Within phonons alone in PBEsol, at 300 K, rock salt yttrium bismuthide [Fm-3m] is found to have an electronic mean free path ℓ at T = 300 K of 27.7 nm.